Formula  Symmetry  Method  Remark  E_f [eV/atom]
monoclinic Sc₄SbTe₂S₂  C2/m  r²SCAN+SOC  doubtful: it includes the strain energy of another functional's geometry  -1.65
Fe2NiAs  I4/mmm  hybrid DFT (HSE06)  doubtful: it includes the strain energy of another functional's geometry  -0.21
trigonal PtPdTe₃Se  P3m1  HSE06+D3(BJ)  doubtful: it includes the strain energy of another functional's geometry  -0.43
rhombohedral SrAu₆Ge (strontium gold germanide)  R-3m  hybrid DFT (HSE06)  doubtful: it includes the strain energy of another functional's geometry  -0.23
orthorhombic NaLi₇O₈ (sodium lithium oxide)  Imm2  DFT-LDA  doubtful: it includes the strain energy of another functional's geometry  -1.63
MnFe2CoNi6  P21/m  DFT (r2SCAN)  -  -0.13
Pb2SnS2Se  P-3m1  hybrid DFT (HSE06)  -  -0.50
CdHgSSe  P3m1  hybrid DFT (HSE06)  -  -0.52
triclinic KNa₂YBrCl₅  P1  PET-MAD-S 1.6 (machine-learned potential)  -  -2.33
Zr2TaRh  P4/mmm  hybrid DFT (HSE06)  doubtful: it includes the strain energy of another functional's geometry  -0.46
hexagonal Zr-Cu compound ZrCu₃  P6₃/mmc  hybrid DFT (HSE06)  doubtful: it includes the strain energy of another functional's geometry  -0.02
cubic Nb-Ru-Cu compound NbRuCu₄  F-43m  r²SCAN+rVV10  -  -0.03